Simulation summary

A bismuth dopant on an iron site (Bi_Fe) in iron trigallide in P4₂/mnm, #136 (site fraction 1/8) was studied in DFT-PBEsol (remark: doubtful), where its substitutional energy equals 5.1 eV.
A germanium dopant on an indium site (Ge_In) (site 1 of 6) in In₃N₂As in P3m1, #156 (site fraction 1/18) was studied in DFT-PBEsol, where its substitutional energy equals -0.3 eV.
Within PET-OMat-S (machine-learned potential), Li₂Ba₂SbBi in P6̄m2, #187 (remark: without LO-TO splitting) is found to have a highest-frequency Γ mode without LO–TO splitting of 311 cm⁻¹.
An iodine dopant on a tellurium site (I_Te) (site 5 of 6) in ordered Cd₀.₃₇₅Zn₀.₆₂₅Te in Pmm2, #25 (site fraction 1/16) was studied in DFT-r2SCAN (remark: doubtful), where its substitutional energy equals 1.0 eV.
A sulfur dopant on a fluorine site (S_F) (site 1 of 2) in magnesium molybdenum fluoride (MgMoF₆) in C2/m, #12 (site fraction 1/24) was studied in rVV10, where its substitutional energy equals 3.7 eV.
The (100) facet of ordered Si₁.₅Ge₀.₅C in Pmn2₁, #31 (film thickness 7.8 Å) was studied in DFT-r2SCAN, where its calculated bandgap energy equals 0.4 eV.
A (100) film of FePt2Ni8 (about 12 Å thick (on the ordered crystal's own axes)) was studied in AM05, where its magnetization M equals 0.8 μB/atom.
Within r²SCAN+rVV10, CrPO₅ in Cc, #9 is found to have a maximum spin magnetic moment on a single atom of 0.846 Bohr magnetons.
Within DFT-r2SCAN, the (001) facet of Ca₄Mg intermetallic in P4̄2₁c, #114 (film thickness 11.5 Å) is found to have a ⟨dNN⟩ of 3.368 angstrom, a geometric slab thickness excluding atomic radii of 9.878 angstrom and a minimum interatomic distance of 3.355 angstrom.
A neutral C interstitial in W3Mo in P4/mmm (32-atom cell) was studied in DFT-HSE06, where its electronic density of states near the Fermi level (within about 0.4 eV) equals 0.408 states/eV per atom.
A neutral Si vacancy (site 2 of 6) in SnSi6C in P3m1 (32-atom cell) was studied in DFT-r2SCAN, where its average nearest-neighbor outward relaxation at the defect site equals -0.187 angstrom and its displacement d_max of the most displaced host atom equals 0.312 angstrom.
An indium dopant on a zinc site (In_Zn) in a sheet of tin zinc sulfide (SnZnS₂) (site fraction 1/8) was studied in DFT-HSE06, where its calculated largest energy gap near the Fermi level equals 0.974 eV, its calculated highest occupied to lowest unoccupied eigenvalue gap equals 0.816 eV, its total spin magnetic moment of the cell equals 1 Bohr magnetons and its maximum spin magnetic moment on a single atom equals 0.145 Bohr magnetons.
Within DFT-r2SCAN, Si substituting for Bi in KBiO2 in C2/c (1 in 8) is found to have a substitutional energy of -2.9 eV.
A silver dopant on a zinc site (Ag_Zn) in Al₂ZnGeN₄ in I4̄2m, #121 (site fraction 1/5) was studied in r²SCAN+D3(BJ), where its total spin magnetic moment of the cell equals 1 Bohr magnetons and its maximum spin magnetic moment on a single atom equals 0.240 Bohr magnetons.
calcium platinum nickel germanide (CaPtNiGe₂) in F222, #22 was studied in DFT-HSE06, where its calculated bandgap energy equals 0.0 eV.
Within DFT-HSE06, the (101̄0) facet of tantalum manganese germanide (TaMnGe) in P6̄2m, #189 (film thickness 16.7 Å) (remark: doubtful: the result may owe much to the strain of another method's geometry) is found to have a magnetization M of 1.0 μB/atom.
Within HISS, NbNi2Si2 in I4/mmm is found to have a calculated bandgap energy of 0.0 eV.
A rhodium dopant on an iridium site (Rh_Ir) in calcium iridium indium nitride (Ca₂IrInN) in P4/mmm, #123 (site fraction 1/6) was studied in DFT-r2SCAN, where its electronic density of states near the Fermi level (within about 0.4 eV) equals 0.434 states/eV per atom.
theta-aluminum oxide was studied in DFT (LDA), where its calculated largest energy gap near the Fermi level equals 4.574 eV and its calculated highest occupied to lowest unoccupied eigenvalue gap equals 4.574 eV. When it is measured, the band gap is 7.4 eV (θ).
The neutral tungsten vacancy (V_W) (next to 4 Mo and 4 W) in W₄Mo₃ intermetallic in C2/m, #12 (28-atom supercell) was studied in DFT-PBEsol, where its electronic density of states near the Fermi level (within about 0.4 eV) equals 0.551 states/eV per atom.
Within DFT-HSE06, a cadmium dopant on a zinc site (Cd_Zn) in manganese zinc nitride (Mn₄ZnN₃) in P6₃/mmc, #194 (Cd doping level: 16.7%) is found to have a total spin magnetic moment of the cell of 94.47 Bohr magnetons and a maximum spin magnetic moment on a single atom of 3.877 Bohr magnetons.
Within DFT (LDA), the (100) facet of BaMgPt₂Al intermetallic in I4̄m2, #119 (film thickness 4.3 Å) is found to have a workfunction of 2.2 eV.
Within r²SCAN+rVV10, the neutral selenium vacancy (V_Se) (site 3 of 6) in Mo₃TaSe₆Te₂ in Cm, #8 (24-atom host supercell, chemical potentials taken from the elemental phases) is found to have a formation energy E_f of 3.0 eV.
Within PET-MAD-S 1.6 (machine-learned potential), La₈As₄Sb₃P in I4/mmm, #139 is found to have a transverse wave speed cT in a polycrystalline solid of 2.532 km/s and a Debye temperature from elastic constants of 265.1 K.
The (110) facet of lithium scandium iridium antimonide (LiScIrSb) in F4̄3m, #216 (film thickness 6.8 Å) was studied in HISS, where its calculated bandgap energy equals 0.0 eV.
Neutral antisite magnesium on the indium sublattice (Mg_In) in Mg₂Ni₃In intermetallic in P6₃/mmc, #194 (36-atom host supercell, chemical potentials taken from the elemental phases) was studied in DFT-PBEsol, where its formation energy E_f equals 0.3 eV.
Within DFT (LDA), the (111) surface of CdO in Pm-3n (5.4 Å film) (remark: doubtful: it includes the strain energy of another functional's geometry) is found to have a specific surface energy of 0.7 J/m^2. Experimentally, CdO (Fm-3m) has a mean surface energy of 0.5 J/m² (rough surface enthalpy from heat of dissolution of powder, heat of solution calorimetry).
AgSeO₃ in P1̄, #2 was studied in r²SCAN+D3(BJ), where its volume equals 16 Å³/atom.
An aluminum dopant on a tin site (Al_Sn) (4-fold site) in tin(II) sulfide in Amm2, #38 (Al doping level: 8.33%) was studied in optB88-vdW, where its electronic density of states near the Fermi level (within about 0.4 eV) equals 0.178 states/eV per atom.
Within DFT-HSE06, a sheet of Mn2SnS6 in C2/m (1 layer) is found to have a calculated bandgap energy of 1.1 eV.
Within SevenNet-l3i5 (machine-learned potential), the (001) facet of Pt₂Ni₅ intermetallic in I4/mmm, #139 (film thickness 12.0 Å) is found to have a specific surface energy of 1.7 J/m^2.
Within r²SCAN+D4, a neutral Cu interstitial in Cd4Zn3Te7 in Imm2 (28-atom cell, from the pure elements) (remark: doubtful: it includes the strain energy of another functional's geometry) is found to have a formation energy E_f of 2.1 eV.